DFT results

We ran MACE-MPA-0 (machine-learned potential) on the neutral point defect Va_C (next to 2 Mo and 4 Ta) in monoclinic Ta2Mo4C3 [C2/m, #12] (27-atom supercell, referenced to the pure elements) and found that its formation energy E_f is 1.64 eV.
When the neutral point defect Va_W (next to 2 Ti and 6 W) in cubic TiW7 [Im-3m, #229] (32-atom supercell, W-rich conditions) is calculated with PBEsol, the formation energy E_f is 4.00 eV.